Simulation summary

We ran r²SCAN+rVV10 on polar orthorhombic (Pca21) Hf0.5Zr0.5O2 with Er on 6.25% of the cation sites and compensating vacancies on 1.56% of the O sites ((111) film at 0% biaxial strain, one quasi-random Hf15Zr15Er2O63 cell) and found that its ⟨δ<sub>polar</sub>⟩ of the anions from fluorite sites is 0.271 Å.